First-principles data

With RPBE, we obtain for HfO2 (P2_1/c, no. 14) (monoclinic baddeleyite, a < b < c, β = 100°, under uniaxial compressive stress along [010]) (remark: not checked against measurements; in r2SCAN an instability sets in before the peak; the crystal gives way abruptly) an ideal compressive strength (first maximum of the true stress) of 17.1 GPa and an engineering compressive strain at the ideal compressive strength of 7 %.
Calculations on Cu (Fm-3m, no. 225) (under [100] uniaxial compressive stress) with r2SCAN meta-GGA (remark: not checked against measurements) yield an ideal compressive strength (first maximum of the true stress) of 3.70 GPa, an engineering compressive strain at the ideal compressive strength of 8.6 % and a σ_ideal/E of 0.045.
Calculations on GaAs (F-43m, no. 216) (under [100] uniaxial compressive stress) with DFT (PBEsol) (remark: not checked against measurements) yield an ideal compressive strength (first maximum of the true stress) of 7.62 GPa and an engineering compressive strain at the ideal compressive strength of 18 %.
Calculations on NiSi (Pnma, no. 62) (structure type: MnP, cell edges: b < a < c, loading: [100] compression, stress state: uniaxial) with DFT (PBEsol) (remark: not checked against measurements; not well converged with the k-mesh, so an early peak may not be real) yield an ideal compressive strength (first maximum of the true stress) of 40.9 GPa and an engineering compressive strain at the ideal compressive strength of 15.4 %.
Calculations on Al (Fm-3m, no. 225) (under [110] uniaxial compressive stress) with DFT (PBEsol) (remark: not checked against measurements; in r2SCAN an instability sets in before the peak; the crystal gives way abruptly) yield an ideal compressive strength (first maximum of the true stress) of 118.5 GPa and an engineering compressive strain at the ideal compressive strength of 25.5 %.
With RPBE, we obtain for GaN (P6_3mc, no. 186) (wurtzite, uniaxial compression along [2-1-10], all other stress components relaxed) (remark: not checked against measurements; in r2SCAN an instability sets in before the peak) an ideal compressive strength (first maximum of the true stress) of 128.5 GPa and an engineering compressive strain at the ideal compressive strength of 26 %.
With RPBE, we obtain for SiC (P6_3mc, no. 186) (4H structure, compressive strain applied along [2-1-10], other strain components free to relax) (remark: not checked against measurements; in r2SCAN an instability sets in before the peak) an ideal compressive strength (first maximum of the true stress) of 127.8 GPa and an engineering compressive strain at the ideal compressive strength of 20 %.
With HSE06 on r2SCAN geometries, we obtain for AlN (P6_3mc, no. 186) (wurtzite, uniaxial compression along [2-1-10], all other stress components relaxed) (remark: not checked against measurements; in r2SCAN an instability sets in before the peak) a compressive σ_ideal (est. at r2SCAN ε_peak) of 281.6 GPa.